Computed values

Ti2Te (I4/mmm); PET-MAD-S 1.6 (machine-learned potential); ΔHf -0.48 eV atom⁻¹
Nb6Mo6Pb2SiGe (R3); MACE-MPA-0 (machine-learned potential); ΔHf -0.04 eV atom⁻¹
SrCuSF (P4/nmm); SG4 (remark: doubtful: it includes the strain energy of another functional's geometry); ΔHf -2.05 eV atom⁻¹
ScPt4Au (F-43m); MACE-MPA-0 (machine-learned potential); ΔHf -0.57 eV atom⁻¹
PtSeS (P2/m); TM (remark: doubtful: it includes the strain energy of another functional's geometry); ΔHf -0.37 eV atom⁻¹
Hf4ZrC5 (I4/m); PET-OMat-S (machine-learned potential); ΔHf -0.99 eV atom⁻¹
Ni6InSn (P-6m2); r2SCAN; ΔHf -0.11 eV atom⁻¹
SnSTe (P21/c); r2SCAN+D3(BJ); ΔHf -0.28 eV atom⁻¹
TiSn2TaSe6S2 (Pm); SOGGA (remark: doubtful: it includes the strain energy of another functional's geometry); ΔHf -0.64 eV atom⁻¹
In2Ga2AlSb5 (I-4m2); r2SCAN+D3(BJ) (remark: doubtful: it includes the strain energy of another functional's geometry); ΔHf -0.19 eV atom⁻¹
CeY3Rh4P4 (C2); HSE06; ΔHf -1.50 eV atom⁻¹
Y3NbO7 (C2221); PBEsol; ΔHf -3.48 eV atom⁻¹
TaMo4S10 (Cm); HSE06+D3(BJ) (remark: doubtful: it includes the strain energy of another functional's geometry); ΔHf -1.10 eV atom⁻¹
MoNi9Al2 (P4/mmm); r2SCAN (remark: doubtful: it includes the strain energy of another functional's geometry); ΔHf -0.31 eV atom⁻¹
Sn4Se5 (I4/m); MS-B86bl (remark: doubtful: it includes the strain energy of another functional's geometry); ΔHf -0.30 eV atom⁻¹
KGaH2 (Cmcm); HSE06 (remark: doubtful: it includes the strain energy of another functional's geometry); ΔHf -0.25 eV atom⁻¹
Ag7InSn2 (C2/m); HSE06; ΔHf -0.01 eV atom⁻¹
MgLa2Y (P4mm); r2SCAN+D3(BJ); ΔHf -0.04 eV atom⁻¹
IrGe4 (Ccce); vdW-DF3-opt1 (remark: doubtful: it includes the strain energy of another functional's geometry); ΔHf -0.11 eV atom⁻¹
Sc2Pt10SbAs (I4/mmm); vdW-DF3-opt1; ΔHf -0.74 eV atom⁻¹
Cs2CuAuBr6 (I4/mmm); PBEsol; ΔHf -1.06 eV atom⁻¹
Pd6CuZn2 (Fmmm); r2SCAN; ΔHf -0.35 eV atom⁻¹
NaCaP (F-43m); PBEsol; ΔHf -0.82 eV atom⁻¹
NiI3 (R-3), atomically thin sheet, 1 layer thick; r2SCAN+D3(BJ); ΔHf -0.37 eV atom⁻¹